Simulation summary

Ti3GeO8 [P2], neutral O interstitial, 24-atom cell, from the pure elements by rMS-RPBEl (remark: doubtful: it includes the strain energy of another functional's geometry) => defect formation enthalpy ΔHf 2.86 eV
Sr2Ag2In [C2/c], (1 0 0)-oriented surface, 5.1 Å film by r2SCAN+D4 (remark: doubtful: it includes the strain energy of another functional's geometry) => E_surf 0.66 J m⁻²